First-principles data

HSE06 gives the Mg–Ti complex (MgHf–TiHf) in monoclinic hafnium(IV) oxide (space group #14) (N↑ − N↓ equivalent to 0 μB at q = 0 and 1 μB at q = -1, higher-lying local minimum at q = 0) (remark: may be a broken-symmetry spin state; one charge is never the lowest (negative U)) a mass-weighted displacement ΔQ between the charge states (0/-1) of 3.53 amu^½ Å and a largest displacement of an atom between the charge states (0/-1) of 0.17 Å.

r²SCAN+rVV10 gives the etch step (*Ge)(*GeH)2Ge• + CH3Cl(g) → (*Ge)(*GeH)2GeCl + CH3(g) (the dangling bond taking Cl from CH3Cl) on H-Ge(110) surface with each top Ge atom singly terminated (A_cell = 1.36 nm²) a Ge-Cl distance at the transition state (a bond that the reaction forms) of 2.45 Å, a Cl-C distance at the transition state (a bond that the reaction breaks) of 2.13 Å and a lower bound on the transition state's imaginary frequency of 347 cm-1.

r²SCAN on HSE06 geometries predicts that the C–Zr complex (CN–ZrAl) in aluminium nitride (AlN) (charge -1, spin 1/2, about Cs symmetry, nucleus: Zr with 4 N at 2.09 to 2.78 Å and 1 C at 2.14 Å, part of the defect and with the most spin) (remark: hardly checked against measurements for such a metal; much of the isotropic part may be the PAW potential's error; the isotropic part is numerically unsure by about 3 MHz; the orbital term is left out, and may be large; the isotropic part lacks core polarization; in a test radical the isotropic part was over 25% off the all-electron value) has an isotropic ⁹¹Zr hyperfine coupling a of 24.3 MHz.

r²SCAN ΔSCF on r²SCAN+rVV10 geometries gives an N atom (in C10H24N3W; bonded to C and W, and to 2 Mo of the surface) of reacted W(NtBu)2(NMe2)2 (split into C10H24N3W (on Mo) and C2H6N (on Mo)) on uncovered (110) face of molybdenum (surface concentration Γ = 0.65 nm⁻²) (remark: its lab check passed, but had no case like this; other products may be lower) a core-level N 1s binding energy (from the Fermi level, calibrated to one measured line) of 397.63 eV.

ωB97X-D3(BJ) predicts that the product-complex minimum on the gas-phase potential energy surface for the protolysis Rh(NH2)F5 + NH3 → Rh(NH2)2F4 + HF (doublet state) (remark: spin-contaminated) has a Rh-F distance (bond that the reaction breaks) of 3.55 Å, a Rh-F Mayer bond order (bond that the reaction breaks) of 0.00, a H-N distance (bond that the reaction breaks) of 2.68 Å, a H-N Mayer bond order (bond that the reaction breaks) of 0.00, a Rh-N distance (bond that the reaction forms) of 1.98 Å and a Rh-N Mayer bond order (bond that the reaction forms) of 0.70.

r2SCAN predicts that boron monoarsenide (BAs) (space group #216) (fully relaxed (001)[100] shear deformation) has a true shear stress (at 1.4% shear strain) of 2.19 GPa, a true shear stress (at 3.5% shear strain) of 5.47 GPa, a true shear stress (at 7% shear strain) of 10.8 GPa, a true shear stress (at 10.5% shear strain) of 16.0 GPa, a true shear stress (at 14% shear strain) of 20.6 GPa and a true shear stress (at 17.5% shear strain) of 24.6 GPa.

LAK on r²SCAN geometries predicts that an O atom (bonded to 1 In and 2 Ga; 3.85 Å from the defect) at an O vacancy (charge 0; the missing O was bonded to 3 In and 1 Ga; nearest metals Ga at 1.6 Å, In at 2.0 Å, In at 2.3 Å, In at 2.7 Å and Ga at 3.4 Å) in a-In-Ga-O (cation ratio In:Ga = 3:1) (remark: such values missed their lab check; a learned potential made the glass; it may ionize in a larger cell) has a quadrupole coupling C_Q of ¹⁷O of 4.11 MHz.

HSE06 gives the Hf–Zr complex (HfSi–ZrSi) in α-quartz silicon(IV) oxide (space group #154) (charge +1, spin 1/2, about C1 symmetry, nucleus: Si with 4 O at 1.61 Å, 4.21 Å from the atom with the most spin) a net spin on the atom (in its Voronoi cell) of 0.000 electrons.